Computed values

At the WC level, Ag7In3(110) (C2/m, monoclinic) (8.1 Å film) (remark: doubtful) shows an electronic DOS in a window of about ±0.2 eV centered on the Fermi energy of 0.298 states/eV per atom. According to MS1, a sheet of TaMo4Se10 (P1, triclinic) (2 layers) has an electronic DOS in a window of about ±0.2 eV centered on the Fermi energy of 0.323 states/eV per atom. At the GGA-PBEsol level, ordered Sr0.5Ca0.5Si2(100) (I-4m2, tetragonal) (10.8 Å film) (remark: doubtful) shows an electronic DOS in a window of about ±0.2 eV centered on the Fermi energy of 0.375 states/eV per atom. According to GGA-PBEsol, ordered Hf0.5Zr0.5Ag(110) (P4mm, tetragonal) (7.3 Å film) has an electronic DOS in a window of about ±0.2 eV centered on the Fermi energy of 0.868 states/eV per atom. At the GGA-PBEsol level, AuCd-type NbPt shows an electronic DOS in a window of about ±0.2 eV centered on the Fermi energy of 0.835 states/eV per atom and an average electron speed at the Fermi level of 4.137 10⁵ m/s. According to r²SCAN, a (001) film of Ti2Rh3 (about 8 Å thick, with Ir for the outermost Rh) has an electronic DOS in a window of about ±0.2 eV centered on the Fermi energy of 0.943 states/eV per atom. According to LDA, the (110) surface of Ca5Zn4Ge (P4/mmm) (10.1 Å film) has an electronic DOS in a window of about ±0.2 eV centered on the Fermi energy of 0.681 states/eV per atom. According to r2SCAN+SOC, the (110) surface of V9Ir (C2/m) (7.9 Å film) has an electronic DOS in a window of about ±0.2 eV centered on the Fermi energy of 1.263 states/eV per atom. At the GGA-PBEsol level, the (010) surface of Hf4CN (Cmmm) (3.8 Å film) shows an electronic DOS in a window of about ±0.2 eV centered on the Fermi energy of 0.930 states/eV per atom. At the HSE03 level, Ni2Al5(001) (C2/c, monoclinic) (16.5 Å film) shows an electronic DOS in a window of about ±0.2 eV centered on the Fermi energy of 0.309 states/eV per atom. According to HSE, HfTaC2 (P4/nmm, tetragonal) has an electronic DOS in a window of about ±0.2 eV centered on the Fermi energy of 0.217 states/eV per atom. According to GGA-PBEsol, Cr2Fe5 (I4/mmm, tetragonal) has an electronic DOS in a window of about ±0.2 eV centered on the Fermi energy of 0.912 states/eV per atom, a spin polarisation in the vicinity of the Fermi level of 22.95 % and a largest local spin magnetic moment μ_spin of 2.338 μB. At the MS-PBEl level, TaPd3(001) (Pmmn, orthorhombic) (14.5 Å film) shows an electronic DOS in a window of about ±0.2 eV centered on the Fermi energy of 0.526 states/eV per atom. According to GGA-PBEsol, Ta2RuPt(100) (I4/mmm, tetragonal) (6.1 Å film) has an electronic DOS in a window of about ±0.2 eV centered on the Fermi energy of 1.055 states/eV per atom. At the GGA-PBEsol level, Fe3Al2B2 (Cmmm) shows an electronic DOS in a window of about ±0.2 eV centered on the Fermi energy of 0.613 states/eV per atom, a spin polarisation in the vicinity of the Fermi level of 12.39 % and a largest local spin magnetic moment μ_spin of 1.009 μB. According to r2SCAN+SOC, Hf2Mo3Si4(010) (P21/c, monoclinic) (13.4 Å film) has an electronic DOS in a window of about ±0.2 eV centered on the Fermi energy of 0.506 states/eV per atom.